First-principles data

Compound, Space group, System, Theory, Theoretical largest gap near EF [eV], Theoretical energy gap between occupied and unoccupied states [eV]
GeSi9, Cm, "P substituting for Si (site 6 of 9), 1 in 27", DFT (PBE), 0.678, 0.000
InGaAlAs₃, Cm, -, revPBE+D3(BJ), 0.776, 0.776